| Compound | Space group | Case | experiment | Method | Remark | Conduction band minimum below the vacuum level [eV] |
|---|---|---|---|---|---|---|
| matlockite-type SrFBr(100) slab | P4/nmm | 8.3 Å film | - | DFT (PBE) | - | 1.9 |
| KCsS(110) slab | F4̄3m | 10.9 Å film | - | RPBE | - | 0.5 |
| defect stannite zinc indium selenide(101) slab | - | 15.3 Å film | - | HSE06@PBE | - | 4.6 |
| MgO | Fm-3m | (001) surface, 4.2 Å film | MgO (Fm-3m): electron affinity = 1 eV | DFT (r2SCAN) | - | 1.6 |
| wurtzite zinc telluride(101̄0) slab | P6₃mc | 14.8 Å film | ZnTe (cubic, F-43m): electron affinity = 3.53 eV (298 K) | DFT (PBEsol) | - | 3.6 |
| InGaSeTe | R3m | sheet, 3 layers | - | DFT (LDA) | doubtful | 4.8 |
| As₂Se₃ (arsenic selenide) | - | atomically thin sheet | - | HSEsol | - | 4.3 |
| Sb₄SeTe₅ | C2/m | atomically thin sheet, 2 layers | - | DFT (LDA) | - | 4.5 |
| Ga₂PAs(112̄0) slab | P3m1 | 3.9 Å film | - | HSE06@PBE | - | 3.5 |
| wurtzite gallium phosphide(101̄0) slab | P6₃mc | 13.4 Å film | GaP (F-43m): electron affinity = 4 eV (300 K) | PBE+D3(BJ) | - | 3.9 |
| BiSbTe₃ | - | atomically thin sheet | - | DFT (LDA) | - | 4.8 |
| PAsO4 | Pnma | sheet, 2 layers | - | PBEsol+D3(BJ) | - | 4.0 |